Compound & System & Method & Remark & Result \\
\hline
low-density amorphous InGaZnO$_{4}$ (4.75 g/cm³) & O atom (bonded to 1 In and 2 Zn at 1.89 to 2.07 Å), defect-free, melt-quenched sample 7 & LAK on r2SCAN geometries & such values missed their lab check; a learned potential made the glass; the sign means little, as η is near 1 & ¹⁷O quadrupole coupling C_Q (eQV_zz/h) -2.84 MHz \\
a-InZnO (In:Zn = 1:1) & O atom (bonded to 3 In and 1 Zn; 3.16 Å from the defect) at interstitial H (charge -1; as H on metal; nearest metals In at 2.0 Å, In at 2.0 Å, Zn at 2.8 Å, In at 2.9 Å and In at 3.8 Å) & HSE06 on r2SCAN geometries & such values missed their lab check; a learned potential made the glass; usually not the lowest form at this charge; the sign means little, as η is near 1 & ¹⁷O quadrupole coupling C_Q (eQV_zz/h) -2.42 MHz \\
amorphous oxide with a metal composition of In:Ga:Zn = 4:2:3 & O atom (bonded to 2 In and 2 Zn; 3.51 Å from the defect) at interstitial H (charge -1; as a hydroxyl; nearest metals Zn at 2.4 Å, Zn at 2.6 Å, Ga at 2.7 Å, In at 2.8 Å and In at 2.8 Å) & HSE06 on r2SCAN geometries & such values missed their lab check; a learned potential made the glass; metals trap two of the electrons, and in HSE06 such forms are almost never as stable as charge +1 & ¹⁷O quadrupole coupling C_Q (eQV_zz/h) 1.65 MHz \\
amorphous oxide with a metal composition of In:Ga:Zn = 1:3:2 & O atom (bonded to 2 Ga and 1 Zn at 1.85 to 2.04 Å) (the higher in coupling of 2 such), defect-free, melt-quenched sample 7 & r2SCAN meta-GGA & such values missed their lab check; a learned potential made the glass & ¹⁷O quadrupole coupling C_Q (eQV_zz/h) 4.28 MHz; quadrupolar asymmetry 0.53 \\